At the rSCAN level, trigonal TiSn2S3Se3 in #156 shows an electron effective mass of 0.78 electron masses. According to DFT (LDA), tetragonal MgCd2STe2 in #119 has an electron effective mass of 0.12 electron masses. At the TASK level, hexagonal Cd6SeS5 in #189 shows an electron effective mass of 0.29 electron masses. At the v2-sregTM level, monoclinic LaAuS2 in #12 shows an electron effective mass of 0.47 electron masses.